Computed values

r2SCAN gives ZrTiS4 [P4/nbm] an electron effective mass of 0.77 m_e.
PBE predicts that Zn5Se2Te3 [R3m] ((10-10) plane strained biaxially by -2%) has an electron effective mass of 0.09 m_e.